Simulation summary

three-step thermal ALD of Ir on the Ir(111) surface with sequential Ir(CH2CHCH2)3, NH3 and H2 exposures, doses: 10 Pa for 2 s then 100 Pa for 10 s then 100 Pa for 10 s, with 5 s purges
functional: a mean-field microkinetic model on r2SCAN+rVV10//rev-vdW-DF2 (worse than guessing on published processes)
remark: this model missed its lab check; the precursor already loosens a ligand as it lands; the model has no sink for the precursor's carbon, so any that stays limits growth; self-limited growth
net Ir growth per cycle (100 °C): 0.50 atoms/nm²
net Ir growth per cycle (200 °C): 1.7 atoms/nm²
net Ir growth per cycle (300 °C): 2.4 atoms/nm²

thermally activated atomic layer deposition of IrSi on the Si termination of IrSi(011) (unit cell with b < a < c) by alternating exposure to [Ir(Me-amd)(CO)2] and then SiH3CH3, doses: 10 Pa for 2 s then 100 Pa for 10 s, with 5 s purges, Me-amd: N,N'-dimethylacetamidinate
functional: a mean-field microkinetic model on optB88-vdW//rev-vdW-DF2 (worse than guessing on published processes)
remark: this model missed its lab check; growth from the precursor alone may be false; the precursor already loosens a ligand as it lands; the model has no sink for the precursor's carbon, so any that stays limits growth; no growth of IrSi, with solid C favoured; that may be false, as this functional puts deposition too far uphill; not yet steady
net Ir growth per cycle (100 °C): 0.013 atoms/nm²
net Si growth per cycle (100 °C): 0.018 atoms/nm²